1. monoclinic HfO2 in P21/c, Nb on Hf's site next to Si on Hf's site, net spin 1 μB at charge 0 and 2 μB at charge -1, in a metastable form at charge -1: DD-r²SCAN (remark: the host also self-traps holes; such values missed their lab check) vertical emission energy for radiative hole capture at charge state -1 4.41 eV, vertical excitation energy from the VBM to the defect level, initial charge state 0 6.29 eV